DFT results

Formula	Functional	Remark	Work of interfacial separation [J/m^2]
Pm-3m TmIn3(100) on Fm-3m RbH(100)	r²SCAN+rVV10	this method failed a lab check: work of separation	0.690